First-principles data

According to PBEsol, Ba2BiNbO6 (C2/m) has a shear modulus (VRH average) of 43.69 GPa, an isotropic Young's modulus in the Voigt–Reuss–Hill (VRH) scheme of 118.1 GPa, a Poisson's ratio (Hill) of 0.351, a speed of sound (longitudinal, polycrystalline) of 5.142 km/s and a transverse elastic wave velocity in the polycrystal of 2.462 km/s. At the MACE-MPA-0 (machine-learned potential) level, In₃Zn₂ (P3̄m1) (remark: doubtful: it relaxed to a cell whose proportions differ from the given one's by over 8%) shows a shear modulus (VRH average) of 2.51 GPa, an isotropic Young's modulus in the Voigt–Reuss–Hill (VRH) scheme of 7.35 GPa, a second-order elastic constant C11 of 41.87 GPa, a second-order elastic constant C12 of 36.07 GPa, a second-order elastic constant C13 of 32.88 GPa and a second-order elastic constant C33 of 41.26 GPa. At the PBEsol level, Cs₂SiClBr₅ (I4mm) shows a shear modulus (VRH average) of 6.10 GPa, an isotropic Young's modulus in the Voigt–Reuss–Hill (VRH) scheme of 15.41 GPa, a second-order elastic constant C11 of 19.33 GPa, a second-order elastic constant C12 of 4.72 GPa and a second-order elastic constant C13 of 8.01 GPa. According to PET-OMat-S (machine-learned potential), Ti3Co2Ni3 (P-62m) has a shear modulus (VRH average) of 51.29 GPa, an isotropic Young's modulus in the Voigt–Reuss–Hill (VRH) scheme of 139.4 GPa, a second-order elastic constant C11 of 241.7 GPa, a second-order elastic constant C12 of 137.8 GPa, a second-order elastic constant C13 of 132.7 GPa and a second-order elastic constant C33 of 198.2 GPa.